Task: estimate the r2SCAN+rVV10 result for the ligand transfer O* + NbF5 → O-NbF4* + F*, which hands F to a top Ga atom (originally bonded to 3 O) on clean β-Ga₂O₃(010) surface (1.37 nm² supercell) (remark: the saddle may be that of another motion; the surface is metastable, as it has a lower form).
Answer: F-Ga separation at the saddle point (bond formed in the reaction) 1.80 Å, Nb-O separation at the saddle point (bond formed in the reaction) 1.96 Å, niobium-fluorine distance in the transition-state geometry, for the bond that breaks 2.72 Å and lower bound for the TS imaginary mode (magnitude) 56 1/cm